amorphous InGaZnO4, O atom (bonded to 2 In and 1 Zn; 2.86 Å from the defect) at an O vacancy (charge +2; the missing O was bonded to 1 In, 1 Ga and 1 Zn; nearest metals Zn at 2.0 Å, Ga at 2.3 Å, In at 2.5 Å, Ga at 3.1 Å and Ga at 3.3 Å) / LAK on r2SCAN geometries (remark: such values missed their lab check; a learned potential made the glass) / C_Q (e²qQ/h) of ¹⁷O: 4.30 MHz
amorphous In-Ga-Zn oxide (In:Ga:Zn = 2:1:1), O atom (bonded to 1 In, 1 Ga and 2 Zn at 1.87 to 2.18 Å), defect-free, quenched sample 1 / HSE06 on r2SCAN geometries (remark: such values missed their lab check; a learned potential made the glass) / C_Q (e²qQ/h) of ¹⁷O: -2.01 MHz
amorphous Ga2O3, O atom (bonded to 3 Ga; 3.99 Å from the defect) at interstitial H (charge -1; as a hydroxyl; nearest metals Ga at 2.6 Å, Ga at 2.6 Å, Ga at 2.8 Å, Ga at 2.9 Å and Ga at 3.1 Å) / r2SCAN (remark: such values missed their lab check; a learned potential made the glass; metals trap two of the electrons, and in HSE06 such forms are almost never as stable as charge +1; includes a lasting rearrangement of the glass) / C_Q (e²qQ/h) of ¹⁷O: 4.82 MHz / ηQ: 0.33
a-InGaZnO (In:Ga:Zn = 5:1:6), O atom (bonded to 1 In and 3 Zn; 1.71 Å from the defect) at interstitial H (charge -1; as a hydroxyl; nearest metals Zn at 2.1 Å, In at 2.4 Å, Zn at 2.5 Å, Zn at 2.6 Å and Zn at 2.9 Å) / r2SCAN (remark: such values missed their lab check; a learned potential made the glass; the structure isn't a minimum in HSE06; it may ionize in a larger cell; metals trap two of the electrons, and in HSE06 such forms are almost never as stable as charge +1; includes a lasting rearrangement of the glass) / C_Q (e²qQ/h) of ¹⁷O: 2.56 MHz / ηQ: 0.74